amorphous indium gallium oxide with an atomic In:Ga ratio of 1:2, O atom (bonded to 2 In and 2 Ga; 2.78 Å from the defect) at an O vacancy holding two H (charge +2; as one H on metal and a hydroxyl; the missing O was bonded to 3 Ga; nearest metals Ga at 2.0 Å, Ga at 2.1 Å, Ga at 2.3 Å, Ga at 2.8 Å and Ga at 3.1 Å) | DFT-r2SCAN (remark: such values missed their lab check; a learned potential made the glass) | ¹⁷O C_Q 1.95 MHz | asymmetry parameter of the nuclear quadrupole interaction 0.51
amorphous phase of InGaZnO$_4$ (3 K/ps quench), O atom (bonded to 1 In, 2 Ga and 1 Zn; 3.80 Å from the defect) at an O vacancy (charge +2; the missing O was bonded to 1 In and 1 Ga; nearest metals In at 2.3 Å, Zn at 2.9 Å, Ga at 3.1 Å, In at 3.2 Å and In at 3.3 Å) | HSE06 on r2SCAN geometries (remark: such values missed their lab check; a learned potential made the glass; includes a lasting rearrangement of the glass) | ¹⁷O C_Q -1.93 MHz
amorphous gallium zinc oxide with an atomic Ga:Zn ratio of 1:1, O atom (bonded to 1 Ga and 3 Zn; 3.15 Å from the defect) at an O vacancy with one H 2.8 Å away (charge -1; as H on metal; the missing O was bonded to 2 Ga and 1 Zn; the metals nearest to the vacant site are Ga at 1.5 Å, Zn at 1.9 Å, Ga at 2.1 Å, Zn at 3.3 Å and Ga at 3.4 Å) | HSE06 on r2SCAN geometries (remark: such values missed their lab check; a learned potential made the glass; metals trap two of the electrons) | ¹⁷O C_Q -3.89 MHz
non-crystalline In–Ga–Zn oxide with [In]:[Ga]:[Zn] = 1:4:1, O atom (bonded to 1 In and 2 Ga at 1.82 to 2.13 Å), pristine structure from quench run 7 | DFT-r2SCAN (remark: such values missed their lab check; a learned potential made the glass) | ¹⁷O C_Q 5.02 MHz | asymmetry parameter of the nuclear quadrupole interaction 0.65
amorphous In-Ga oxide (In:Ga = 2:1), O atom (bonded to 2 In and 2 Ga at 1.89 to 2.27 Å), defect-free, quenched sample 3 | DFT-r2SCAN (remark: such values missed their lab check; a learned potential made the glass; the sign means little, as η is near 1) | ¹⁷O C_Q 3.16 MHz | asymmetry parameter of the nuclear quadrupole interaction 0.93
a-Ga$_2$O$_3$, O atom (bonded to 3 Ga; 3.43 Å from the defect) (the higher in coupling of 2 such) at interstitial H (charge -1; as H on metal; nearest metals Ga at 1.7 Å, Ga at 1.8 Å, Ga at 2.6 Å, Ga at 2.9 Å and Ga at 3.2 Å) | LAK on r2SCAN geometries (remark: such values missed their lab check; a learned potential made the glass; usually not the lowest form at this charge) | ¹⁷O C_Q 4.60 MHz
amorphous gallium zinc oxide with an atomic Ga:Zn ratio of 1:5, O atom (bonded to 4 Zn; to 5 Zn without the defect; 1.88 Å from the defect) at interstitial H (charge -1; as a hydroxyl; nearest metals Zn at 2.5 Å, Zn at 2.6 Å, Zn at 2.7 Å, Zn at 2.8 Å and Zn at 2.9 Å) | LAK on r2SCAN geometries (remark: such values missed their lab check; a learned potential made the glass; metals trap two of the electrons, and in HSE06 such forms are almost never as stable as charge +1; includes a lasting rearrangement of the glass) | ¹⁷O C_Q 3.67 MHz
non-crystalline In–Ga–Zn oxide with [In]:[Ga]:[Zn] = 3:1:1, O atom (bonded to 2 In and 2 Ga; to 2 In and 1 Ga without the defect; 3.71 Å from the defect) at an O vacancy with one H 2.1 Å away (charge -1; as H on metal; the missing O was bonded to 1 In and 3 Zn; the metals nearest to the vacant site are Zn at 1.6 Å, Zn at 1.9 Å, In at 2.0 Å, Zn at 2.7 Å and Zn at 3.3 Å) | HSE06 on r2SCAN geometries (remark: such values missed their lab check; a learned potential made the glass; it may ionize in a larger cell; metals trap two of the electrons, and in HSE06 such forms are almost never as stable as charge +1) | ¹⁷O C_Q 2.23 MHz
amorphous gallium zinc oxide with an atomic Ga:Zn ratio of 1:2, O atom (bonded to 1 Ga and 3 Zn; 3.95 Å from the defect) at interstitial H (charge +1; as a hydroxyl; nearest metals Zn at 2.3 Å, Zn at 2.4 Å, Ga at 2.6 Å, Zn at 2.7 Å and Zn at 3.1 Å) | LAK on r2SCAN geometries (remark: such values missed their lab check; a learned potential made the glass; includes a lasting rearrangement of the glass; the sign means little, as η is near 1) | ¹⁷O C_Q 2.29 MHz
amorphous gallium zinc oxide with an atomic Ga:Zn ratio of 5:1, O atom (bonded to 2 Ga and 2 Zn; 3.97 Å from the defect) at an O vacancy holding one H (charge +1; as H on metal; the missing O was bonded to 3 Ga; nearest metals Ga at 1.6 Å, Ga at 2.0 Å, Ga at 3.0 Å, Ga at 3.1 Å and Zn at 3.3 Å) | LAK on r2SCAN geometries (remark: such values missed their lab check; a learned potential made the glass; includes a lasting rearrangement of the glass; the sign means little, as η is near 1) | ¹⁷O C_Q 2.58 MHz
amorphous indium zinc oxide with an atomic In:Zn ratio of 1:3, O atom (bonded to 1 In and 3 Zn; 2.94 Å from the defect) at an O vacancy (charge +2; the missing O was bonded to 1 In and 3 Zn; nearest metals Zn at 2.3 Å, Zn at 2.3 Å, Zn at 2.5 Å, In at 2.5 Å and Zn at 3.1 Å) | HSE06 on r2SCAN geometries (remark: such values missed their lab check; a learned potential made the glass; includes a lasting rearrangement of the glass) | ¹⁷O C_Q 2.71 MHz
amorphous indium zinc oxide with an atomic In:Zn ratio of 2:1, O atom (bonded to 2 In and 2 Zn; 3.20 Å from the defect) at two interstitial H from a split H2 (charge 0; as one H on metal and a hydroxyl; the metals nearest to either H are Zn at 1.8 Å, In at 2.0 Å, Zn at 2.5 Å, In at 2.6 Å and In at 2.6 Å) | HSE06 on r2SCAN geometries (remark: such values missed their lab check; a learned potential made the glass) | ¹⁷O C_Q 1.92 MHz
non-crystalline In–Ga–Zn oxide with [In]:[Ga]:[Zn] = 3:2:1, O atom (bonded to 3 In and 1 Ga; 3.46 Å from the defect) at interstitial H (charge -1; as H on metal; nearest metals In at 1.8 Å, In at 1.9 Å, In at 2.7 Å, In at 3.0 Å and Zn at 3.2 Å) | DFT-r2SCAN (remark: such values missed their lab check; a learned potential made the glass; usually not the lowest form at this charge) | ¹⁷O C_Q 2.40 MHz | asymmetry parameter of the nuclear quadrupole interaction 0.04
non-crystalline In–Ga–Zn oxide with [In]:[Ga]:[Zn] = 2:3:1, O atom (neighbours Ga at 1.82 Å (which has 4 O), Ga at 1.86 Å (4 O), In at 2.19 Å (5 O); 3.24 Å from the defect) at an O vacancy holding one H (charge -1; as H on metal; the missing O was bonded to 1 In, 1 Ga and 2 Zn; nearest metals Zn at 1.8 Å, Zn at 1.9 Å, Ga at 2.1 Å, In at 2.4 Å and In at 3.4 Å) | DFT-r2SCAN (remark: such values missed their lab check; a learned potential made the glass; metals trap two of the electrons, and in HSE06 such forms are almost never as stable as charge +1) | ¹⁷O C_Q 4.59 MHz | asymmetry parameter of the nuclear quadrupole interaction 0.64
a-In$_2$O$_3$, O atom (bonded to 3 In; 3.09 Å from the defect) at an O vacancy with one H 2.8 Å away (charge -1; as H on metal; the missing O was bonded to 4 In; the metals nearest to the vacant site are In at 1.8 Å, In at 2.1 Å, In at 2.1 Å, In at 2.6 Å and In at 3.7 Å) | LAK on r2SCAN geometries (remark: such values missed their lab check; a learned potential made the glass; it may ionize in a larger cell; metals trap two of the electrons, and in HSE06 such forms are almost never as stable as charge +1) | ¹⁷O C_Q 3.59 MHz
amorphous In-Ga-Zn oxide (In:Ga:Zn = 4:1:1), O atom (bonded to 1 In, 1 Ga and 1 Zn; 3.29 Å from the defect) at an O vacancy holding two H (charge +2; as one H on metal and a hydroxyl; the missing O was bonded to 3 In and 1 Zn; nearest metals In at 2.1 Å, In at 2.3 Å, Zn at 2.3 Å, In at 2.6 Å and Ga at 3.3 Å) | HSE06 on r2SCAN geometries (remark: such values missed their lab check; a learned potential made the glass) | ¹⁷O C_Q 6.13 MHz
amorphous indium gallium oxide with an atomic In:Ga ratio of 1:5, O atom (bonded to 3 Ga; 2.78 Å from the defect) at an O vacancy with two H 4.2 and 7.2 Å away (charge +2; as one H on metal and a hydroxyl; the missing O was bonded to 3 Ga; the metals nearest to the vacant site are Ga at 1.9 Å, Ga at 2.2 Å, Ga at 2.3 Å, Ga at 3.0 Å and Ga at 3.0 Å) | DFT-r2SCAN (remark: such values missed their lab check; a learned potential made the glass) | ¹⁷O C_Q 6.89 MHz | asymmetry parameter of the nuclear quadrupole interaction 0.23
amorphous gallium zinc oxide with an atomic Ga:Zn ratio of 2:1, O atom (bonded to 1 Ga and 2 Zn at 1.84 to 1.97 Å), pristine structure from quench run 8 | DFT-r2SCAN (remark: such values missed their lab check; a learned potential made the glass) | ¹⁷O C_Q 3.58 MHz | asymmetry parameter of the nuclear quadrupole interaction 0.65
non-crystalline In–Ga–Zn oxide with [In]:[Ga]:[Zn] = 2:1:3, O atom (bonded to 2 In and 2 Zn; 3.06 Å from the defect) at an O vacancy with one H 3.6 Å away (charge -1; as H on metal; the missing O was bonded to 1 In, 2 Ga and 1 Zn; the metals nearest to the vacant site are Ga at 1.3 Å, In at 1.7 Å, Zn at 2.7 Å, Ga at 3.1 Å and Zn at 3.3 Å) | DFT-r2SCAN (remark: such values missed their lab check; a learned potential made the glass; metals trap two of the electrons, and in HSE06 such forms are almost never as stable as charge +1; the sign means little, as η is near 1) | ¹⁷O C_Q -1.99 MHz | asymmetry parameter of the nuclear quadrupole interaction 0.93
amorphous In-Ga oxide (In:Ga = 1:1), O atom (bonded to 1 In and 2 Ga; 3.43 Å from the defect) at an O vacancy holding two H (charge +2; as one H on metal and a hydroxyl; the missing O was bonded to 2 In and 2 Ga; nearest metals Ga at 2.0 Å, In at 2.3 Å, Ga at 2.3 Å, In at 3.0 Å and In at 3.3 Å) | DFT-r2SCAN (remark: such values missed their lab check; a learned potential made the glass) | ¹⁷O C_Q 5.75 MHz | asymmetry parameter of the nuclear quadrupole interaction 0.39
non-crystalline In–Ga–Zn oxide with [In]:[Ga]:[Zn] = 2:1:1, O atom (neighbours In at 2.07 Å (which has 4 O), In at 2.16 Å (5 O), In at 2.20 Å (5 O), In at 2.30 Å (4 O); 2.46 Å from the defect) at an O vacancy holding two H (charge 0; as two H on metals; the missing O was bonded to 3 In; nearest metals In at 1.9 Å, In at 2.1 Å, In at 2.3 Å, In at 3.1 Å and Ga at 3.4 Å) | HSE06 on r2SCAN geometries (remark: such values missed their lab check; a learned potential made the glass) | ¹⁷O C_Q -1.89 MHz | asymmetry parameter of the nuclear quadrupole interaction 0.78
non-crystalline In–Ga–Zn oxide with [In]:[Ga]:[Zn] = 5:1:3, O atom (bonded to 3 In and 1 Zn; 3.38 Å from the defect) at an O vacancy holding one H (charge +1; as H on metal; the missing O was bonded to 2 In and 2 Zn; nearest metals Zn at 1.9 Å, Zn at 2.0 Å, In at 2.2 Å, In at 2.4 Å and Ga at 3.3 Å) | DFT-r2SCAN (remark: such values missed their lab check; a learned potential made the glass) | ¹⁷O C_Q 2.34 MHz | asymmetry parameter of the nuclear quadrupole interaction 0.48
non-crystalline In–Ga–Zn oxide with [In]:[Ga]:[Zn] = 1:3:6, O atom (bonded to 2 Ga and 1 Zn; 2.98 Å from the defect) at an O vacancy holding one H (charge -1; as H on metal; the missing O was bonded to 1 Ga and 3 Zn; nearest metals Zn at 1.5 Å, Ga at 1.7 Å, Zn at 2.0 Å, Zn at 2.3 Å and Ga at 3.5 Å) | LAK on r2SCAN geometries (remark: such values missed their lab check; a learned potential made the glass; metals trap two of the electrons, and in HSE06 such forms are almost never as stable as charge +1; the sign means little, as η is near 1) | ¹⁷O C_Q 4.11 MHz
amorphous indium zinc oxide with an atomic In:Zn ratio of 5:1, O atom (bonded to 4 In; 3.77 Å from the defect) at interstitial H (charge -1; as H on metal; nearest metals In at 1.7 Å, In at 2.5 Å, In at 3.1 Å, In at 3.3 Å and In at 3.4 Å) | HSE06 on r2SCAN geometries (remark: such values missed their lab check; a learned potential made the glass; usually not the lowest form at this charge; includes a lasting rearrangement of the glass) | ¹⁷O C_Q 1.88 MHz